- aqueous reaction H14N6Si4 (SMILES N[Si]1(N)N[SiH2]N[SiH2]N[SiH2]N1) + H3PO4 → Si(NH2)2(OP(O)(OH)2)(NHSiH2NHSiH2NHSiH2NH2), 1 M undissociated species in pure water, implicit solvent only: ωB97M-V/C-PCM//B3LYP-D4 (remark: checked against only a few measurements) Gibbs free energy of reaction at 25 °C -39.9 kJ/mol
- the aqueous reaction S(O)2(OH)(OOH) + SiH3(GeH3) → H2SO4 + SiH3(OGeH3), undissociated molecules at 1 mol/L in pure water, no explicit solvent: PBE0-D3(BJ)/SMD//B3LYP-D4 (remark: checked against only a few measurements) Gibbs free energy of reaction at 25 °C -427.8 kJ/mol
- aqueous reaction CH3C(O)OOH + H16GeSi9 (SMILES [SiH2]1[SiH]2[SiH2][SiH]3[SiH2][SiH]1[SiH2][SiH]([SiH2]2)[GeH2]3) → CH3COOH + H16GeOSi9 (SMILES [O]1[GeH2][SiH]2[SiH2][SiH]3[SiH2][SiH]1[SiH2][SiH]([SiH2]3)[SiH2]2), 1 M undissociated species in pure water, implicit solvent only: PBE0-D3(BJ)/SMD//B3LYP-D4 (remark: checked against only a few measurements) Gibbs free energy of reaction at 25 °C -372.4 kJ/mol
- process SiH3(NH2) + H2O → SiH2(OH)(NH2) + H2 in the aqueous phase, 1 M undissociated species in pure water, implicit solvent only: PBE0-D3(BJ)/SMD//B3LYP-D4 (remark: checked against only a few measurements) Gibbs free energy of reaction at 25 °C -74.5 kJ/mol
- process SiH(CH3)3 + HF → SiF(CH3)3 + H2 in the aqueous phase, 1 M undissociated species in pure water, implicit solvent only: PBE0-D3(BJ)/SMD//B3LYP-D4 (remark: checked against only a few measurements; the continuum hydrates HF too weakly) Gibbs free energy of reaction at 25 °C -112.9 kJ/mol
- process H2O2 + Ge(GeH3)(OGeH3)3 → H2O + Ge(OGeH3)4 in the aqueous phase, 1 M undissociated species in pure water, implicit solvent only: PBE0-D3(BJ)/SMD//B3LYP-D4 (remark: checked against only a few measurements) Gibbs free energy of reaction at 25 °C -352.3 kJ/mol
- process H2O + AlCl2(NH2)(H2O) → NH3 + AlCl2(OH)(H2O) in the aqueous phase, 1 M undissociated species in pure water, implicit solvent only: r2SCAN-D4/SMD//B3LYP-D4 (remark: checked against only a few measurements) Gibbs free energy of reaction at 25 °C 34.2 kJ/mol
- process HOCl + SiH(SiH3)(OSiH3)2 → HCl + SiH(OSiH3)3 in the aqueous phase, 1 M undissociated species in pure water, implicit solvent only: r2SCAN-D4/SMD//B3LYP-D4 (remark: checked against only a few measurements) Gibbs free energy of reaction at 25 °C -459.1 kJ/mol
- the aqueous reaction H2O2 + SiH2(OH)2 → H2O + SiH(OH)3, undissociated molecules at 1 mol/L in pure water, no explicit solvent: r2SCAN-D4/SMD//B3LYP-D4 (remark: checked against only a few measurements) Gibbs free energy of reaction at 25 °C -446.3 kJ/mol
- aqueous reaction H2O2 + H10O7Si5 (SMILES O[Si]1(O)O[SiH2]O[SiH2]O[SiH2]O[SiH2]O1) → Si(OH)2(OOH)(OSiH2OSiH2OSiH2OSiH2OH), 1 M undissociated species in pure water, implicit solvent only: LC-ωPBE-D3(BJ)/SMD//B3LYP-D4 (remark: checked against only a few measurements) Gibbs free energy of reaction at 25 °C 53.0 kJ/mol
- reaction of Sn(OH)(CH3)2(OSn(OH)2(CH3)) with H2O2 in water to yield Sn(OH)(CH3)2(OOH) and Sn(OH)3(CH3), 1 M undissociated species in pure water, implicit solvent only: PBE0-D3(BJ)/SMD//B3LYP-D4 (remark: checked against only a few measurements) Gibbs free energy of reaction at 25 °C 2.1 kJ/mol
- process HF + SiF3(CH2OH) → CH3OH + SiF4 in the aqueous phase, 1 M undissociated species in pure water, implicit solvent only: PBE0-D3(BJ)/SMD//B3LYP-D4 (remark: checked against only a few measurements; the continuum hydrates HF too weakly) Gibbs free energy of reaction at 25 °C -116.5 kJ/mol